First-principles data

Task: estimate the LDA result for alpha-TiCr2.
Answer: DOS within ~0.4 eV of E_F 0.683 states/eV per atom

Task: estimate the r²SCAN+rVV10 result for a neutral Ni vacancy (site 2 of 3) in Ni3Cu (I4/mmm) (32-atom cell).
Answer: DOS within ~0.4 eV of E_F 1.060 states/eV per atom, electron spin polarization in an energy window around E_F -68.11 %, total magnetic moment per cell 13.96 μ_B and maximum atom-resolved spin moment 0.750 μ_B

Task: estimate the PBEsol result for a substitutional fluorine impurity at the oxygen site (site 3 of 3) in Sc6O5 (C2/m) (1-in-15 replacement).
Answer: DOS within ~0.4 eV of E_F 0.472 states/eV per atom

Q: What does HSE06 give for a substitutional tin impurity at the indium site in PdCu4In (F-43m) (1-in-4 replacement)?
A: The DOS within ~0.4 eV of E_F is 0.269 states/eV per atom.